Calculations on Sr8Y3Cu8CrNb4O32 in Cm with r2SCAN+U yield an enthalpy of formation of -2.6 eV atom⁻¹.